Crystal  Symmetry  System  Theory  Remark  Electron affinity (EA) [eV]  lab value
AgTaO3  P4/mbm  (201) surface, ending in half a plane of AgO over O, from the bulk band edges  HSE06 hybrid DFT  -  3.75  -
cubic rubidium trifluorocadmate (210)  #221  a half layer of RbF termination above CdF2, from the bulk band edges  r2SCAN meta-GGA  -  2.37  -
ScTiO3  R-3  (0001) surface, ending in Sc over 3 O, from the bulk band edges  HSE06 hybrid DFT  -  3.93  -
tetragonal Nd4Ni3O8 (101)  #139  a half layer of O termination above Nd, O, Nd, O and NiO, from the bulk band edges  r²SCAN+U  4f levels left out  2.58  -
hexagonal Ba3Sr3As2P4 (11-20)  #189  a half layer of Sr termination above 2 Sr, from the bulk band edges  r²SCAN+rVV10  -  1.65  -
monoclinic KHgSbS3 (111)  #15  S termination above Hg, from the bulk band edges  r²SCAN+rVV10  -  2.98  -
orthorhombic CdZn4Se4S (010)  #44  Zn termination above Se, Se, Zn and CdS, from the bulk band edges  HSE06 hybrid DFT  -  4.04  -
Li16Ta2ON8  R-3  (0001) surface, ending in 3 Li over 3 N, from the bulk band edges  r2SCAN meta-GGA  -  -0.44  -
orthorhombic Ba2CaWN4 (001)  #70  Ba termination above Ca, from the bulk band edges  r2SCAN meta-GGA  -  0.49  -
rhombohedral WO3 (tungstia)  #167  (11-20)-oriented surface, a half layer of W termination above O, from the bulk band edges  r2SCAN meta-GGA  -  7.12  WO3 (P21/c): electron affinity 6.4 eV
monoclinic Ba2La(CO3)3F (001)  #11  O termination above C, from the bulk band edges  HSE06 hybrid DFT  -  0.27  -
CuPt-ordered InGaP2  R3m  (01-18) surface, ending in P over InGaP, from the bulk band edges  HSE06 hybrid DFT  -  4.11  -
monoclinic RbHgSbSe3 (001)  #14  Hg termination above Se, from the bulk band edges  HSE06 hybrid DFT  -  2.98  -
chalcostibite copper antimony disulphide (102)  -  S termination above 2 Cu, from the bulk band edges  r²SCAN+rVV10  -  4.03  CuSbS2 (Pnma): electron affinity 3.43 eV (XPS)
rhombohedral Ba3ZnO4 (0001)  #167  a half layer of O termination above Ba3ZnO3, from the bulk band edges  HSE06 hybrid DFT  -  0.14  -
In2GeSe4  C2/m  (110) surface, ending in Se over In, from the bulk band edges  HSE06 hybrid DFT  -  4.73  -
ZrRhBi  F-43m  (110) surface, ending in ZrRhBi over ZrRhBi, from the bulk band edges  r2SCAN meta-GGA  -  3.00  -
BaYCuTe3  Cmcm  (130) surface, ending in Cu over Ba, from the bulk band edges  HSE06 hybrid DFT  -  3.15  -
half-Heusler ScNiBi (100)  #216  a half layer of Ni termination above ScBi, from the bulk band edges  HSE06 hybrid DFT  -  3.39  -
Ag2HgSnSe3S  Cm  (110) surface, ending in half a plane of Hg over Se, from the bulk band edges  r²SCAN+rVV10  -  5.23  -
monoclinic Sb2Se3 (diantimony triselenide)  #11  (100)-oriented surface, Se termination above SbSe, from the bulk band edges  r²SCAN+rVV10  -  4.60  Sb2Se3 (Pnma): electron affinity 4.15 eV
cubic spinel zinc indate (100)  -  a half layer of Zn termination above In2O4, from the bulk band edges  HSE06 hybrid DFT  -  3.99  -
orthorhombic ErMn2O5 (010)  #55  Er termination above 2 O, from the bulk band edges  r²SCAN+U  4f levels left out  2.92  -
AgMg2InSe4  I-42m  (110) surface, ending in Mg2Se2 over AgInSe2, from the bulk band edges  HSE06 hybrid DFT  -  4.26  -